Compound & Symmetry & System & Method & Remark & Result \\
\hline
Ge (germanium) & - & Sb-vacancy complex (V_{Ge}–Sb_{Ge}), at the measured lattice, charge 0, spin 1/2, about Cs symmetry, nucleus: Ge with 4 Ge at 2.45 to 2.47 Å, 4.09 Å from the atom with the most spin & DD-PBE0 on HSE06 geometries & - & N↑ − N↓ in the atom's Voronoi cell 0.035 electrons \\
3C-SiC & F-43m & Ag on Si's site, 3C polytype, charge -2, spin 1/2, about C3v symmetry, nucleus: Si with 4 C at 1.82 to 1.90 Å, 4.97 Å from the atom with the most spin, mean of 3 alike & PBEsol on HSE06 geometries & a mean over unlike nuclei or directions & N↑ − N↓ in the atom's Voronoi cell 0.015 electrons \\
bixbyite indium oxide & - & Zn–Sn defect pair (Zn_{In}–Sn_{In}), charge +1, spin 1/2, on the In site with 6 O at a mean 2.19 Å and the In site with 6 O at a mean 2.19 Å, about C1 symmetry, nucleus: Zn with 4 O at 2.01 to 2.15 Å, part of the defect, 2.63 Å from the atom with the most spin & DD-PBE0 on HSE06 geometries & a lower, rearranged state exists & N↑ − N↓ in the atom's Voronoi cell 0.002 electrons \\
monoclinic HfO2 & P21/c & C on O's site next to Ca on Hf's site, charge -1, spin 1/2, on the O site with 3 Hf at a mean 2.08 Å, about C1 symmetry, nucleus: O with 3 Hf at 2.05 to 2.09 Å, 2.76 Å from the atom with the most spin & r2SCAN on HSE06 geometries & - & N↑ − N↓ in the atom's Voronoi cell 0.031 electrons \\
HfSiO4 (hafnium silicate) & I41/amd & La–La defect pair (La_{Hf}–La_{Hf}), charge -1, spin 1/2, about C2h symmetry, nucleus: O with 1 Si at 1.61 Å and 2 La at 2.33 to 2.38 Å, with the most spin, mean of 2 alike & r2SCAN on HSE06 geometries & - & N↑ − N↓ in the atom's Voronoi cell 0.210 electrons \\
hexagonal lanthanum oxide & - & vacancy–Y defect pair (V_{O}–Y_{La}), charge +1, spin 1/2, on the O site with 6 La at a mean 2.73 Å, about Cs symmetry, nucleus: La with 6 O at 2.31 to 2.76 Å, 3.89 Å from the atom with the most spin, mean of 2 alike & DD-PBE0 on HSE06 geometries & - & N↑ − N↓ in the atom's Voronoi cell 0.118 electrons \\
GaAs (gallium arsenide) & - & Pt substitutional on Ga (Pt_{Ga}), charge -2, spin 1/2, about Cs symmetry, nucleus: As with 1 Pt at 2.42 Å and 3 Ga at 2.43 to 2.44 Å, 2.42 Å from the atom with the most spin & HSE06 hybrid DFT & - & N↑ − N↓ in the atom's Voronoi cell 0.164 electrons; l = 0 projected spin population in the atom's PAW sphere 0.020 electrons; PAW-sphere p spin population of the atom 0.068 electrons; d contribution to the site's PAW-sphere spin magnetisation 0.001 electrons \\
anatase titanium dioxide & - & N–N defect pair (N_{O}–N_{O}), charge +1, spin 1/2, about Cs symmetry, nucleus: Ti with 4 O at 1.88 to 1.93 Å and 2 N at 1.93 to 2.09 Å, 2.09 Å from the atom with the most spin & HSE06 hybrid DFT & this charge is never the stable one & N↑ − N↓ in the atom's Voronoi cell 0.030 electrons; PAW-sphere p spin population of the atom -0.001 electrons; d contribution to the site's PAW-sphere spin magnetisation 0.027 electrons \\
InP (indium phosphide) & - & vacancy–Sn defect pair (V_{P}–Sn_{In}), charge +1, spin 1/2, about Cs symmetry, nucleus: In with 3 P at 2.55 to 2.58 Å, with the most spin, mean of 2 alike & PBEsol on HSE06 geometries & this charge is never the stable one & N↑ − N↓ in the atom's Voronoi cell 0.149 electrons \\
GaP (gallium phosphide) & - & Hf substitutional on Ga (Hf_{Ga}), charge 0, spin 1/2, about D2 symmetry, nucleus: Ga with 4 P at 2.35 to 2.37 Å, 3.92 Å from the atom with the most spin, mean of 4 alike & HSE06 hybrid DFT & - & N↑ − N↓ in the atom's Voronoi cell 0.022 electrons; l = 0 projected spin population in the atom's PAW sphere 0.014 electrons; PAW-sphere p spin population of the atom 0.011 electrons \\
HfZrO4 (HZO) & Pc & La–La defect pair (La_{Zr}–La_{Zr}), polar orthorhombic phase, Hf and Zr in alternate (001) planes, charge -1, spin 1/2, about C1 symmetry, nucleus: Hf with 7 O at 1.98 to 2.30 Å, 3.97 Å from the atom with the most spin & HSE06 hybrid DFT & this charge is never the stable one & N↑ − N↓ in the atom's Voronoi cell 0.007 electrons; PAW-sphere p spin population of the atom 0.002 electrons; d contribution to the site's PAW-sphere spin magnetisation 0.003 electrons \\
beta-gallium oxide & - & In–Be defect pair (In_{Ga}–Be_{Ga}), charge +1, spin 1, on the Ga site with 4 O at a mean 1.84 Å and the Ga site with 6 O at a mean 2.00 Å, about C1 symmetry, nucleus: Ga with 4 O at 1.82 to 1.93 Å, 3.2 Å from the atom with the most spin & r2SCAN on HSE06 geometries & - & N↑ − N↓ in the atom's Voronoi cell -0.007 electrons \\
monoclinic zirconia & - & Y–Sc defect pair (Y_{Zr}–Sc_{Zr}), charge -1, spin 1/2, about C1 symmetry, nucleus: Sc with 7 O at 2.08 to 2.28 Å, part of the defect, 2.15 Å from the atom with the most spin & PBEsol on HSE06 geometries & this charge is never the stable one & N↑ − N↓ in the atom's Voronoi cell -0.011 electrons \\
rutile tin dioxide & P42/mnm & Zn–Nb defect pair (Zn_{Sn}–Nb_{Sn}), charge 0, spin 1/2, about Cs symmetry, nucleus: Sn with 6 O at 2.04 to 2.09 Å, 4.82 Å from the atom with the most spin, mean of 2 alike & DD-PBE0 on HSE06 geometries & - & N↑ − N↓ in the atom's Voronoi cell 0.000 electrons \\
cubic yttrium oxide & - & H–Hf defect pair (H_{i}–Hf_{Y}), charge +1, spin 1/2, on the Y site with 6 O at a mean 2.28 Å, about C1 symmetry, nucleus: Hf with 6 O at 2.11 to 2.12 Å, part of the defect, 4.42 Å from the atom with the most spin & HSE06 hybrid DFT & this charge is never the stable one & N↑ − N↓ in the atom's Voronoi cell 0.001 electrons \\
α-quartz SiO2 & P3221 & Ge on Si's site next to Sn on Si's site, charge -1, spin 1/2, about C1 symmetry, nucleus: Sn with 4 O at 1.97 to 2.08 Å, part of the defect and with the most spin & r2SCAN on HSE06 geometries & a lower, rearranged state exists & N↑ − N↓ in the atom's Voronoi cell 0.403 electrons \\
beta-silicon nitride & P63/m & Mg–C defect pair (Mg_{Si}–C_{Si}), charge -1, spin 1/2, about C1 symmetry, nucleus: Si with 4 N at 1.68 to 1.75 Å, 3.24 Å from the atom with the most spin & PBEsol on HSE06 geometries & - & N↑ − N↓ in the atom's Voronoi cell 0.008 electrons \\
diamond cubic Si & Fd-3m & Au on Si's site next to In on Si's site, charge 0, spin 1, about C3v symmetry, nucleus: Si with 4 Si at 2.35 to 2.36 Å, 5.93 Å from the atom with the most spin, mean of 6 alike & DD-PBE0 on HSE06 geometries & the ground state is unsure & N↑ − N↓ in the atom's Voronoi cell 0.029 electrons \\
AlN (aluminum nitride) & - & Sc–B defect pair (Sc_{Al}–B_{Al}), charge +1, spin 1/2, about Cs symmetry, nucleus: Sc with 4 N at 2.03 to 2.12 Å, part of the defect, 3.01 Å from the atom with the most spin & DD-PBE0 on HSE06 geometries & - & N↑ − N↓ in the atom's Voronoi cell -0.001 electrons \\